First-principles data

Crystal; Symmetry; Case; Method; Calculated bandgap energy [eV]
BaCu₄P₂; R3̄m; -; HSE06; 0.0
(010) AgBi₂S₃Cl surface; P2₁/m; thickness t = 6.0 Å; LAK; 1.3
(010) SrWO₄ surface; P2/c; thickness t = 17.3 Å; HSE06; 5.0
Pt₂Se₃Te; Pm; two-dimensional structure, number of layers: 1; HSE06+D3(BJ); 1.5
SrZnBiF; P4/nmm; -; HISS; 0.6
KAu3Sn3; Pmmn; (100) surface, 7.0 Å film; r²SCAN; 0.0
(112̄0) Al₅As₃Sb₂ surface; R3m; thickness t = 8.3 Å; HISS+SOC; 1.7
Mg3Hf2; R-3m; -; HSE06; 0.0